Measurements on WO3 (hexagonal, P6/mmm) find an optical gap of 3.17 eV (nanostructure, hydrothermal nanosheet film grown with 20% ethanol, UV-Vis Tauc plot).
Q: What does r2SCAN meta-GGA give for Hf substituting for W in hexagonal WO3 in P6/mmm (16.7% Hf)?
A: The calculated widest gap near the Fermi level is 0.749 eV and the calculated gap between filled and empty levels is 0.000 eV.

Task: estimate the r2SCAN meta-GGA result for the (110) surface of Y2ZnIn in P4/mmm (7.6 Å film).
Answer: surface energy 1.07 J/m2

Q: What does HSE06 hybrid DFT give for a neutral Se vacancy defect (site 2 of 3) in Zn5CdS3Se3 in Cm, No. 8 (supercell size: 36 atoms, reference: pure elements)?
A: The formation energy is 4.02 eV.

Q: What does HSE06 hybrid DFT give for a film with its surfaces parallel to the (100) planes of In4RbI5 (parent-cubic {310} orientation, with a thickness of about 11 Å)?
A: The calculated smallest direct gap is 2.476 eV.

Q: What does HSE06 hybrid DFT give for a neutral In-on-Sn antisite (next to 3 Ag, 3 In and 6 Sn) in Ag3In7Sn2 in P3m1 (36-atom cell, from the pure elements) (remark: doubtful: it includes the strain energy of another functional's geometry)?
A: The formation energy is -0.07 eV.

Q: What does r2SCAN+SOC give for the InScSr (100) surface in P4/nmm, No. 129 (4.9 Å thick film)?
A: The electron affinity is 2.43 eV.

Q: What does r2SCAN meta-GGA give for the Hg2SiS4 (101) surface in I-42m, No. 121 (5.0 Å thick film)?
A: The ionization potential is 6.54 eV.

Task: estimate the PET-OMat-S (machine-learned potential) result for a neutral Ca-on-Pd antisite defect in GaCuPdCa in R3m, No. 160 (supercell size: 32 atoms, reference: pure elements).
Answer: formation energy 1.49 eV

Task: estimate the HSE06 hybrid DFT result for the Y2MgTe4 (001) surface in C2/m, No. 12 (13.1 Å thick film).
Answer: mean distance to the nearest neighbour 2.890 Å, distance between the film's outermost nuclei 12.52 Å and shortest distance between two atoms 2.762 Å

Task: estimate the r2SCAN meta-GGA result for a substitutional Zn impurity at the Au site (next to 6 Ag and 6 Au) in Ag2Au7 in P-31m, No. 162 (1 out of 21) (remark: doubtful).
Answer: substitution energy -0.07 eV

Q: What does PBEsol+DMFT give for a substitutional Bi impurity at the Te site (site 3 of 3) in Pt2TiSe3Te3 in P3m1, No. 156 (1 out of 12)?
A: The largest lasting moment of a d shell in the paramagnet is 0.377 μB and the largest instantaneous moment of a d shell is 1.491 μB.

Q: What does DFT (PBEsol) give for the ScNaGe2O6 pyroxene (001) surface (10.7 Å thick film)?
A: The surface energy is 1.14 J/m2.

Q: What does HSE06 hybrid DFT give for the Au2Ti (101) surface in I4/mmm, No. 139 (9.5 Å thick film)?
A: The magnetic moment is 0.46 μB/atom.

Task: estimate the HSE06 hybrid DFT result for α-PbO2-type SnO2 in Pbcn (remark: doubtful).
Answer: hole mass (harmonic mean over directions) 1.498 m_e

Q: What does rVV10 give for an ultrathin sheet of PtHf3S8 in P2/m, No. 10 (1L)?
A: The electron effective mass is 0.58 m_e.

Q: What does MACE-MPA-0+D3(BJ) (machine-learned potential) give for BaNb2O6 in Pbam?
A: The shear modulus (Hill average) is 50.63 GPa, the Young's modulus (Hill average) is 133.0 GPa, the Poisson's ratio (Hill average) is 0.314, the longitudinal speed of sound in a polycrystal is 5.859 km/s, the transverse speed of sound in a polycrystal is 3.054 km/s and the elastic Debye temperature is 419.6 K.

Q: What does r2SCAN meta-GGA give for GaInNa2S4 in I-4, No. 82?
A: The bulk modulus is 34 GPa.

Q: What does r2SCAN meta-GGA give for a substitutional Fe impurity at the Pb site in scrutinyite (PbO2) (Fe doping level: 25%)?
A: The net spin moment of the cell is 2.078 μB and the largest spin moment on one atom is 1.795 μB.

Q: What does r2SCAN+SOC give for a neutral Rh vacancy defect in Rh3Ti5 in Im-3m, No. 229 (32-atom supercell)?
A: The density of states within about 0.4 eV of the Fermi level is 1.038 states/eV per atom.

Task: estimate the optPBE-vdW result for the SnIn (11-20) surface in P-6m2, No. 187 (14.6 Å thick film) (remark: doubtful: it includes the strain energy of another functional's geometry).
Answer: surface energy 0.38 J/m2

Q: What does DFT (PBEsol) give for the La2Sb (101) surface in P4/nmm, No. 129 (8.2 Å thick film)?
A: The density of states within about 0.2 eV of the Fermi level is 1.448 states/eV per atom.

Task: estimate the rVV10 result for Sn2Pt3CoU4 in Amm2, No. 38 (remark: doubtful).
Answer: volume 22.0 Å³/atom

Task: estimate the DFT (PBEsol) result for Ga4Y5 in C2/m, No. 12.
Answer: volume 23.9 Å³/atom

Q: What does HSE06 hybrid DFT give for a substitutional Ti impurity at the Hf site (14-fold site) in Hf4O in Pm-3m, No. 221 (1 out of 32)?
A: The density of states within about 0.4 eV of the Fermi level is 0.512 states/eV per atom.